[r²SCAN] YRhPt2 (P4/mmm): Fermi-level DOS projected onto Y 4d orbitals (per eV per Y atom) = 0.35, Fermi-level DOS projected onto Rh 4d orbitals (per eV per Rh atom) = 1.36, Fermi-level DOS projected onto Pt 5d orbitals (per eV per Pt atom) = 0.78
[r²SCAN] YPdAs2 (P4/nmm): Fermi-level DOS projected onto Y 4d orbitals (per eV per Y atom) = 0.61, Fermi-level DOS projected onto Pd 4d orbitals (per eV per Pd atom) = 0.89, Fermi-level DOS projected onto As 4s orbitals (per eV per As atom) = 0.025, Fermi-level DOS projected onto As 4p orbitals (per eV per As atom) = 0.63
[r²SCAN] Mg4ZrPt15 (P4/mmm): Fermi-level DOS projected onto Zr 4d orbitals (per eV per Zr atom) = 0.31, Fermi-level DOS projected onto Pt 5d orbitals (per eV per Pt atom) = 0.85
[r²SCAN] Ba8Ag2Au3 (Cmmm): Fermi-level DOS projected onto Ba 5d orbitals (per eV per Ba atom) = 1.00, Fermi-level DOS projected onto Ag 4d orbitals (per eV per Ag atom) = 0.026, Fermi-level DOS projected onto Au 5d orbitals (per eV per Au atom) = 0.045
[r²SCAN] ScZrAu2Ga2 (P-6m2): Fermi-level DOS projected onto Sc 3d orbitals (per eV per Sc atom) = 0.94, Fermi-level DOS projected onto Zr 4d orbitals (per eV per Zr atom) = 1.62, Fermi-level DOS projected onto Au 5d orbitals (per eV per Au atom) = 0.13, Fermi-level DOS projected onto Ga 4s orbitals (per eV per Ga atom) = 0.017, Fermi-level DOS projected onto Ga 4p orbitals (per eV per Ga atom) = 0.28
[r2SCAN+rVV10] La6SbSe5 (C2/m): Fermi-level DOS projected onto La 5d orbitals (per eV per La atom) = 0.75, Fermi-level DOS projected onto La 4f orbitals (per eV per La atom) = 0.18, Fermi-level DOS projected onto Sb 5s orbitals (per eV per Sb atom) = 0.002, Fermi-level DOS projected onto Sb 5p orbitals (per eV per Sb atom) = 0.12, Fermi-level DOS projected onto Se 4p orbitals (per eV per Se atom) = 0.057
[r²SCAN] CeIr2P2 (P4/nmm): Fermi-level DOS projected onto Ce 5d orbitals (per eV per Ce atom) = 0.13, Fermi-level DOS projected onto Ce 4f orbitals (per eV per Ce atom) = 1.79, Fermi-level DOS projected onto Ir 5d orbitals (per eV per Ir atom) = 0.18, Fermi-level DOS projected onto P 3p orbitals (per eV per P atom) = 0.096
[r²SCAN] Mg3PdIn2 (Cmmm): Fermi-level DOS projected onto Pd 4d orbitals (per eV per Pd atom) = 0.12, Fermi-level DOS projected onto In 5s orbitals (per eV per In atom) = 0.11, Fermi-level DOS projected onto In 5p orbitals (per eV per In atom) = 0.40